r²SCAN+U run on MgNi2F6 in P42/mnm finished: formation energy from the elements = -2.82 eV atom⁻¹